r²SCAN gives a Rh dopant on a Ga site (Rh$_\text{Ga}$) in zinc-blende gallium arsenide (spin-polarized, total moment 2 μB at charge state 0 and 3 μB at charge state -1) (remark: the spin is unsure; this method missed its lab check) a (-1/0) charge transition level above the VBM of 0.57 eV and a (-1/0) charge transition level below the CBM of 0.38 eV. DD-PBE0 on HSE06 geometries predicts that the vanadium interstitial in zinc-blende SiGe [F-43m] (an ordered alloy, charge 0, spin 1/2, about C3v symmetry, nucleus: Si with 4 Ge at 2.39 to 2.48 Å and 1 V at 2.43 Å, 2.43 Å from the atom with the most spin, mean of 3 alike) (remark: the ground state is unsure; the isotropic part lacks core polarization) has a ²⁹Si Fermi contact term of 38.2 MHz and an A$_{dip}$(²⁹Si) (A∥ = A$_{iso}$ + 2A_dip) of 0.79 MHz. RPBE//rev-vdW-DF2 gives the reaction NH3* → NH2* + H* on Ru(10-15) precovered with 1.8 (Cp) per nm² (1.69 nm² cell) (remark: the clean surface's cell may differ in width) a change in transition-state energy from the clean surface, with both energies relative to the gas of 0.51 eV. rev-vdW-DF2 gives the band of the C-H stretch of CH3 bonded to N (the higher in wavenumber of 2 such; 2 modes per cell) at the reacting site after the step SiMe3(NMe2) → SiMe3* + NMe2* on clean W(110) (slab model with a cell area of 1.1 nm²) (remark: not checked against measurements; the product may have lower forms) an infrared intensity I$_{⊥}$ (per cell, field perpendicular to the surface plane) of 43 km/mol. PBEsol ΔSCF on r2SCAN geometries gives Cl on C's site next to Mg on Si's site in 4H-SiC [P63mc] (4H polytype, charge -1, on the C site with 4 Si at 1.88 to 1.90 Å and the Si site with 4 C at 1.88 to 1.89 Å, atom: Mg with 3 C at 2.02 to 2.03 Å and 1 Cl at 2.30 Å, part of the defect) (remark: such values missed their lab check, which had only other elements; the frozen core may make Mg's shifts 10 to 20% too large) a Mg 2p binding energy minus that of magnesium substituting for silicon in charge state -2 of 1.13 eV. PBEsol on r2SCAN geometries gives one impact of a neutral 25 eV Ar atom on hydroxylated monoclinic HfO2(-111), with 2.3 terminal OH and 2.3 bridging OH per nm², after 3.1 exchanges per nm² of OH for Cl (incident along the normal, on a line that passes 0.33 Å from Hf 1.4 Å below the top and 1.66 Å from O 0.9 Å below the top, slab at 0 K, at the moment of the greatest force on the projectile) (remark: not checked against measurements; one trajectory, not a mean) a relative potential energy (reference: substrate at rest, projectile far from the surface) of 19.84 eV. r2SCAN+rVV10 predicts that monoclinic P21/c ZrO$_{2}$ with 18.8% cation-site Tb doping and 4.69% of O sites vacant for charge compensation (0 GPa, Zr$_{26}$Tb$_{6}$O$_{61}$ quasirandom supercell, single configuration) has a calculated density of 6.176 g/cm³ and an effective infrared-active mode frequency of 333 cm-1. HSE06 predicts that a Mg–Li defect pair (Mg$_\text{Al}$–Li$_\text{Al}$) in 2H-aluminum nitride (charge 0, spin 3/2, about Cs symmetry, nucleus: Al with 4 N at 1.87 to 1.89 Å, 3.74 Å from the atom with the most spin, mean of 2 alike) has an aluminum-27 nuclear quadrupole coupling eQV_zz/h of 4.05 MHz, an EFG asymmetry parameter η of 0.62, a net spin within the atom's Voronoi cell of -0.003 electrons, an atomic s spin population ρ$_{s}$ (PAW sphere) of -0.003 electrons, a site-projected net spin of p character (PAW sphere) of -0.005 electrons and a N$_{d}$↑ − N$_{d}$↓ in the atom's PAW sphere of 0.004 electrons. harmonic transition-state theory on optB88-vdW//rev-vdW-DF2 gives the reaction Al(C2H5)(CH3)* → Al(C2H5)* + CH3* on Al-terminated D023-ZrAl3(110) (remark: the same calculation in rev-vdW-DF2 missed its lab check on barriers) a log10 of the forward rate constant in s⁻¹ at 200 °C of 11.9, a log10 of the forward rate constant in s⁻¹ at 300 °C of 11.9, a log10 of the forward rate constant in s⁻¹ at 400 °C of 11.9 and a log10 of the reverse rate constant in s⁻¹ at 300 °C, per site at unit coverages of 10.6. optB88-vdW//rev-vdW-DF2 predicts that the formation of Ir(CH$_{2}$CHCH$_{2}$)(CO)$_{2}$* and CO* from Ir(CH$_{2}$CHCH$_{2}$)(CO)$_{3}$* on iridium (211) precovered with NH at an areal density of 7.7 × 10¹⁴ cm⁻² (periodic surface cell of 1.82 square nanometres) (remark: the same calculation in rev-vdW-DF2 missed its lab check on clean surfaces' barriers; an adsorbed state may be short-lived; it may split as it lands) has a reaction barrier measured from the adsorbed reactant of 0.01 eV. PBEsol on r2SCAN geometries gives one impact of a neutral 25 eV Xe atom on Si(100)-(2×1) with F-saturated dimers (1 F on each dimer Si) (θ = 0°, impact point 0.1 Å from the uppermost Si atom, impact parameter 0.59 Å to an F at +1.5 Å and 0.10 Å to an Si at 0 Å relative to the top, T$_{s}$ = 0 K, at the instant of maximum projectile force) (remark: not checked against measurements; one trajectory, not a mean) a relative potential energy (reference: substrate at rest, projectile far from the surface) of 4.02 eV. PBEsol on HSE06 geometries predicts that an Au dopant on a Ga site (Au$_\text{Ga}$) in cubic gallium phosphide (charge +1, spin 3/2, about Td symmetry, nucleus: Au with 4 P at 2.42 Å, part of the defect and with the most spin) (remark: the ground state is unsure; a mean over unlike nuclei or directions; not a gapped ground state in this method) has a net spin within the atom's Voronoi cell of 0.419 electrons. HSE06 on r2SCAN geometries gives an O atom (bonded to 1 Ga and 2 Zn; 3.07 Å from the defect) at an O vacancy with one H 2.2 Å away (charge -1; as H on metal; the missing O was bonded to 3 Ga; the metals nearest to the vacant site are Ga at 1.6 Å, Ga at 1.6 Å, Ga at 2.5 Å, Ga at 3.2 Å and Ga at 3.3 Å) in amorphous In-Ga-Zn oxide (In:Ga:Zn = 1:3:2) (remark: such values missed their lab check; a learned potential made the glass; metals trap two of the electrons, and in HSE06 such forms are almost never as stable as charge +1) a ¹⁷O C_Q of 4.65 MHz. HSE06 gives an O vacancy with added 2 H near the interface of amorphous HfO2 on amorphous SiO2 (5.5 Å into the amorphous SiO2 from interface 1) (remark: one site in one model; the passivant doesn't stay bonded at the defect; its depth differs with its charge; this method missed its lab check) an A$_{iso}$(29Si) of the atom with the highest spin population, q = +3 of -966.2 MHz. ωB97X-D3(BJ) predicts that the transition state of the gas-phase protolysis Ni(CH2CHCH2)Cp + HBr → Ni(CH2CHCH2)Br + CpH (along the singlet reaction coordinate) has a length of the developing hydrogen–carbon bond of 1.31 Å and a forming-bond H-C Mayer BO of 0.52. r2SCAN + T-matrix and Boltzmann transport predicts that Nb at a substitutional site (Nb$_\text{Ge}$) in diamond-cubic germanium (charge state +1, off-site Nb (interstitial–vacancy-like), free-carrier scattering neglected, defect concentration 1×10²⁰ cm⁻³) (remark: this method missed its lab check on dopants that give free carriers; rough, as its electronic state depends on the k-points) has a mean rate of pure mass-difference scattering of phonons by defects at 0.5 THz of 0.00086 ns⁻¹, a mean rate of pure mass-difference scattering of phonons by defects at 1 THz of 0.016 ns⁻¹, a mean rate of pure mass-difference scattering of phonons by defects at 1.5 THz of 0.13 ns⁻¹, a mean rate of pure mass-difference scattering of phonons by defects at 2 THz of 1.2 ns⁻¹, a mean rate of pure mass-difference scattering of phonons by defects at 3 THz of 2.1 ns⁻¹ and a mean rate of pure mass-difference scattering of phonons by defects at 4 THz of 0.80 ns⁻¹. ωB97M-V/SMD//B3LYP-D4 predicts that the aqueous reaction step H$_{2}$O$_{2}$ + Si(OH)$_{3}$(Si(GeH$_{3}$)$_{3}$) → H$_{2}$O + Si(OH)$_{3}$(OSi(GeH$_{3}$)$_{3}$) (1 M in pure H2O, no dissociation, no explicit solvent waters) (remark: checked against only a few measurements) has a G(products) − G(reactants) at 25 °C of -515.1 kJ mol⁻¹ and a ΔE$_{elec}$ of reaction of -529.7 kJ mol⁻¹. r2SCAN with semicore states gives an In atom (bonded to 5 O at 2.08 to 2.21 Å) in amorphous In-Ga-Zn-O (In:Ga:Zn = 2:1:3) (quenched, defect-free, sample ID 7) (remark: such values missed their lab check, which had only other elements; a learned potential made the glass) a QCC C_Q for In-115 of 243 MHz. DD-RSH-CAM gives Ta on Zn's site in zinc-blende ZnS [F-43m] a maximum stable charge state of 3 e and a lowest stable net charge of 0.00 e. r²SCAN predicts that a Cr dopant on a Ta site (Cr$_\text{Ta}$) in TaTiN$_{2}$ [I4$_{1}$/amd] (ordered alloy) has a partial charge on chromium from Bader analysis of 1.54 e, a Cr magnetic moment of 2.38 μ_B, a relaxation volume ΔV$_{rel}$ of -2.5 Å^3 and a shortest Cr-N interatomic distance of 2.06 Å. LAK on r2SCAN geometries predicts that an O atom (neighbours Zn at 1.90 Å (which has 3 O), Zn at 2.02 Å (4 O), Zn at 2.09 Å (4 O), In at 2.24 Å (5 O); 2.25 Å from the defect) at an O vacancy holding one H (charge +1; as H on metal; the missing O was bonded to 4 Zn; nearest metals Zn at 1.9 Å, Zn at 2.0 Å, Zn at 2.1 Å, Zn at 2.1 Å and Zn at 3.5 Å) in a-InZnO (In:Zn = 1:5) (remark: such values missed their lab check; a learned potential made the glass; the sign means little, as η is near 1) has a ¹⁷O C_Q of 2.12 MHz and an EFG asymmetry parameter η of 0.92. LC-ωPBE gives O-vacancy defect near the interface between SiO$_{2}$ and Si(001) (5.9 Å into the amorphous SiO2 from interface 1, total charge 0, reaction: Si-Si + a free H atom → Si• + H-Si, or a bridge of H) (remark: one path at one site in one model; an end point may not be fully relaxed; may include a change elsewhere in the stack; not checked against measurements) a final-state energy referenced to the neutral site and a free hydrogen atom of -0.77 eV. r2SCAN + T-matrix and Boltzmann transport gives an Er dopant on a Ga site (Er$_\text{Ga}$) in indium gallium zinc oxide (ZnInGaO$_{4}$) [R3m] (chemically ordered cell with 1 × 10²⁰ neutral defects per cm³, at 300 K within the relaxation time approximation) (remark: this method missed its lab check; the real, disordered material conducts heat much less well) a Λ$_{ph}$ at 50% cumulative κ$_{ph}$ of 200 nm. PBEsol ΔSCF on r2SCAN geometries gives an N atom (bonded to 6 Ti at 2.05 to 2.11 Å; 3.0 Å from the defect's centre; 1.1 Å into the electrode from the electrode's outer plane that the polarization points towards) at F on N's site (1.0 Å into the electrode from the electrode's outer plane that the polarization points towards) in a stack of TiN(111)/Hf$_{0.5}$Zr$_{0.5}$O$_{2}$ (orthorhombic)/TiN(111) + 5.6 O/nm² (remark: atoms' shifts narrowly missed their lab check; one small model of the interface; the oxide has a head-to-head domain wall) a N 1s chemical shift relative to the same atom in the absence of the defect of 0.21 eV, a N 1s core-level shift in the initial-state approximation, with respect to the same atom in the absence of the defect of 0.16 eV and a core-hole screening contribution to the N 1s shift with respect to the same atom in the absence of the defect of 0.05 eV.